| formula | symmetry | system | theory | remark | result |
|---|---|---|---|---|---|
| GeSi | C2/c | neutral Ge on the Si site, Ge-rich limit, 32-atom supercell | r²SCAN | - | defect formation enthalpy ΔH$_f$ 0.37 eV |
| In$_4$SSe$_3$ | C2/m | two-dimensional crystal, 1 layer thick | PBE+D3(BJ) | doubtful | E$_{vac}$ − E$_{CBM}$ 4.45 eV |
| MgO$_2$Zn | P$\bar{4}$m2 | - | GGA-PBEsol | - | incompressibility 131 GPa |
| AsMn$_3$Ni$_3$P$_2$ | P$\bar{6}$ | - | GGA-PBEsol | - | unit-cell edge length a 5.882 Å; lattice parameter c 3.424 Å |